Calculated properties

## Σ3 [1-10] asymmetric tilt CSL boundary joining the (11-1) and (-1-15) planes in diamond-cubic carbon
r2SCAN results
remark: a lower structure may exist; the boundary was relaxed in a higher electronic state
radius of the largest interstitial hole, to the nearest nucleus: 1.87 Å

## Eu-doped polar orthorhombic Hf0.5Zr0.5O2 (Pca2₁) with Eu on 6.25% of cation sites and charge-compensating vacancies on 1.56% of O sites, fully relaxed (zero stress), one Hf15Zr15Eu2O63 SQS realization, single ferroelectric domain, Voigt axes 1 ∥ long lattice vector and 3 ∥ P counted from fluorite
r2SCAN results
remark: not checked against measurements
elastic constant C11: 348 GPa
elastic constant C22: 377 GPa
elastic constant C33: 375 GPa
elastic constant C23: 124 GPa
elastic constant C13: 106 GPa
elastic constant C12: 136 GPa

## amorphous SiO2 surface with an OH density of 4.1 nm⁻², reaction O-H* + HfCl4 → O-HfCl3* + HCl at a full inhibitor layer of (3-aminopropyl)triethoxysilane (bound by APTES + H* → SiC7H18NO2* + C2H6O; 1.4 per nm²), less one molecule per cell,, 1.45 nm² slab cell, gas phase at 10 Pa
transition-state theory on ωB97M-V//r2SCAN+rVV10 results
remark: not checked against measurements; one patch of a glass that a learned potential made; the slab has a lower form; with estimated vibrations
log10 of the net rate per site in s⁻¹, ignoring competing reactions (150 °C): 2.7
log10 of the net rate per site in s⁻¹, ignoring competing reactions (250 °C): 4.0
log10 of the net rate per site in s⁻¹, ignoring competing reactions (350 °C): 4.1

## amorphous InGaZnO4, O atom (neighbours Ga at 1.85 Å (which has 4 O), Zn at 2.05 Å (5 O), In at 2.16 Å (5 O), Zn at 2.23 Å (4 O)), defect-free, quenched sample 4, 1 eV broadening, energy scale calibrated to ZnO's measured peak
r2SCAN with half a core hole results
remark: not checked against measurements; a learned potential made the glass
peak cross-section of the O K-edge absorption (1st of 2 peaks): 1.38 Mb
peak cross-section of the O K-edge absorption (2nd of 2 peaks): 0.64 Mb

## single-layer GaSe capped with an antiparallel ZrSe2 monolayer in the AbbA CbA arrangement, bottom-up stacking notation, uppercase anions, strained into a commensurate 1×1 cell
optB86b-vdW results
remark: not checked against measurements
calculated band gap: 0.41 eV

## pristine MgO (100) facet, C atom (bonded to 3 H and O) of intact adsorbed MeOH, coverage 0.71 × 10¹⁴ cm⁻²
HSE06 ΔSCF on r2SCAN+rVV10 geometries results
core-level C 1s binding energy (from the vacuum level of the adsorbate-free surface, calibrated to one measured line): 291.41 eV

## gaseous AsH(OSiMe3), name: hydrido(trimethylsiloxo)arsenic
ωB97M-V//ωB97X-D3(BJ) results
remark: not checked against measurements
adiabatic ionization energy: 7.61 eV

## SiHCl3 on hydroxylated monoclinic ZrO2(-111) with 4.5 bridging OH per nm², not dissociated, surface concentration 0.75E14 cm-2
r2SCAN+rVV10 results
remark: at best metastable, as a reacted form is lower in r2SCAN+rVV10; a bond of the surface opens
deformation energy of the surface: 1.84 eV
deformation energy of the adsorbate: 3.41 eV
interaction energy of the deformed adsorbate and surface: -7.41 eV
nonlocal dispersion term of the adsorption energy: -0.46 eV
zero-point energy change on adsorption: 0.05 eV
highest harmonic wavenumber of the adsorbate: 2049 cm-1

## the aqueous half-reaction [CrOF4(OH)]⁻ + 3 H⁺ + 3 e⁻ ⇌ [CrF4(H2O)2]⁻
ωB97M-V/C-PCM//B3LYP-D4 with no outer waters results
remark: the same calculation in ωB97M-V/SMD missed its lab check
standard reduction potential vs SHE: 2.30 V

## gas-phase reaction Al(N(CH3)2)(CH3)2 → Al(CH3) + N(CH3)3
rev-vdW-DF2//PBE0-D3(BJ) results
remark: not checked against measurements
reaction enthalpy at 298 K: 240.1 kJ/mol

## a Si dangling bond (backed by two Si and one O) with B in place of the Si near the interface of HfO2 on Si(001), 0.5 Å into the Si from interface 1, the upper (001) face of Si against HfO2
HSE06 results
remark: one site in one model
net spin moment (charge state 0): 0.00 μB
length of the B atom's shortest bond, to O (charge state 0): 1.36 Å
intrinsic atomic orbital (IAO) charge of the B atom (charge state 0): 0.04 e

## gas-phase dissociative ionization e⁻ + ZnMe2(SMe2) → ZnMe(SMe2)⁺ + CH3 + 2 e⁻
ωB97M-V//ωB97X-D3(BJ) results
remark: not checked against measurements
thermochemical threshold energy at 0 K: 8.16 eV

## an isolated pair of neutral O and Tc atoms, lowest electronic state found, spin-unrestricted
scalar-relativistic LDA results
remark: unlike r2SCAN's
net number of unpaired spins (0.15 Å apart): 1
net number of unpaired spins (1.5 Å apart): 1

## SiI2N(CH3)2* on Si-terminated Mo3Si(110)
rev-vdW-DF2 results
remark: some starts fell apart, so it may be short-lived
net Bader charge on the adsorbate: -0.28 e
work function change on adsorption (one adsorbate per 1.35 nm²): -0.39 eV
highest harmonic wavenumber of the adsorbate: 3014 cm-1

## ZrCuGa [P63/mmc]
LAK results
remark: not checked against measurements; the lattice has imaginary phonons at 295 K in one or more functionals
product ρλ of resistivity and mean free path (constant mean free path, along a): 11.9 ×10⁻¹⁶ Ω m²
product ρλ of resistivity and mean free path (constant mean free path, along c): 8.99 ×10⁻¹⁶ Ω m²
product ρλ of resistivity and mean free path (constant mean free path, averaged over directions): 10.8 ×10⁻¹⁶ Ω m²

## In-Ga-Zn oxide (amorphous, 1:1:2 metal atomic ratio), In atom (neighbours O at 2.10, 2.10, 2.27 and 2.32 Å; nearest metal Zn at 2.84 Å; 1.92 Å from the defect) with the most spin in its sphere at an O vacancy (charge +1; the missing O was bonded to 1 In and 3 Zn; nearest metals Zn at 1.9 Å, In at 1.9 Å, Zn at 2.3 Å, Zn at 2.5 Å and Zn at 3.5 Å)
r2SCAN results
remark: a learned potential made the glass; this form is never the stable one in HSE06
net s spin on the atom (in its PAW sphere): 0.105 electrons
net p spin on the atom (in its PAW sphere): 0.073 electrons
net d spin on the atom (in its PAW sphere): 0.008 electrons

## a-InGaO (In:Ga = 3:1), metal atom (of those within 4 Å) whose 1s level changes most at interstitial H (charge +1)
HSE06 on r2SCAN geometries results
remark: such values missed their lab check, which had only other elements; a learned potential made the glass; some sites include a lasting rearrangement of the glass
size of the quadrupole coupling C_Q of ¹¹⁵In (mean over 12 sites where that is In): 183 MHz
size of the quadrupole coupling C_Q of ¹¹⁵In (lowest of 12 sites where that is In): 60 MHz
size of the quadrupole coupling C_Q of ¹¹⁵In (highest of 12 sites where that is In): 348 MHz
scatter (1σ) of the size of the quadrupole coupling C_Q of ¹¹⁵In (over 12 sites where that is In): 83 MHz
size of the quadrupole coupling C_Q of ¹¹⁵In (mean over the 4 sites where it's bonded to 5 O): 115 MHz
size of the quadrupole coupling C_Q of ¹¹⁵In (mean over the 7 sites where it's bonded to 6 O): 232 MHz

## gas-phase dissociative ionization e⁻ + MoCp(CO)(NO) → MoCp(CO) + NO⁺ + 2 e⁻
r2SCAN-D4//ωB97X-D3(BJ) results
remark: not checked against measurements; a ground state's spin is unsure
thermochemical threshold energy at 0 K: 13.31 eV

## bare Mo(110) substrate, ordered monolayer of the carboxylic acid C9H18O2 (R-COOH → RCOO* + ½ H2, R = octyl), 4.09 × 10¹⁴ molecules/cm², 2 per cell
rev-vdW-DF2 results
remark: not checked against measurements
work function of the uncoated surface: 4.84 eV

## amorphous Al2O3 surface with an OH density of 7.2 nm⁻², reaction BuNH2* → BuNH2 at a full inhibitor layer of butylamine (bound by BuNH2 + OH* → C4H10N* + H2O; 3.6 per nm²), simulation cell cross-section 1.11 nm²
transition-state theory on HSE06-D3(BJ)//r2SCAN+rVV10 results
remark: r2SCAN+rVV10 missed its lab check on layers' densities and losses; no saddle was found; one patch of a glass that a learned potential made; other bonds change too; the loss may only thin the layer; the slab has a lower form
log10 of the net rate per site in s⁻¹, ignoring competing reactions (150 °C): 4.1
log10 of the net rate per site in s⁻¹, ignoring competing reactions (250 °C): 6.4
log10 of the net rate per site in s⁻¹, ignoring competing reactions (350 °C): 8.0
log10 of the net rate per site in s⁻¹, ignoring competing reactions (450 °C): 9.1

## GaCl3 adsorption on clean Ia-3 In2O3(111), not dissociated, surface concentration 0.56E14 cm-2
r2SCAN+rVV10 results
net Bader charge on the adsorbate: -0.11 e
vacuum level shift on adsorption: 0.60 eV

## the gas-phase dissociative ionization e⁻ + FCO → CO + F⁺ + 2 e⁻
r2SCAN-D4//ωB97X-D3(BJ) results
remark: not checked against measurements
thermochemical threshold energy at 0 K: 19.47 eV

## H interstitial in 1:2:1 (In:Ga:Zn) amorphous In-Ga-Zn oxide, sample #2, 171 atoms
HSE06 + transition-state theory with r2SCAN prefactors results
remark: a learned potential made the glass; the activation energy is too high, to judge by measurements
activation energy of the defect's diffusivity (charge +1, 100 to 400 °C): 1.36 eV
log10 of the diffusivity's Arrhenius prefactor in cm²/s (charge +1, 100 to 400 °C): -1.6

## Cl-loss channel forming HfFCl⁻ in DEA to gaseous HfFCl2
r2SCAN-D4//ωB97X-D3(BJ) results
remark: not checked against measurements
thermochemical threshold energy at 0 K: 4.34 eV